the learned potential PET-MAD (on structures that it relaxed and DFT didn't) run on rhombohedral V5W5Ge2C8 [R3m], ion: Cu, by: interstitial finished: Cu interstitial migration barrier (MLIP) = 0.95 eV